Computed values

| Formula | Space group | Case | Method | mid-gap defect formation energy in the most favourable chemical-potential limit [eV] | ΔE_f of the interstitial (E_F at mid-gap, μ of the pure element) [eV] |
|---|---|---|---|---|---|
| Cs2In2Sb3 | P21/c | S at an interstitial site | the study of a defect (r2SCAN+rVV10, against HSE06's band edges) | 0.58 | -0.95 |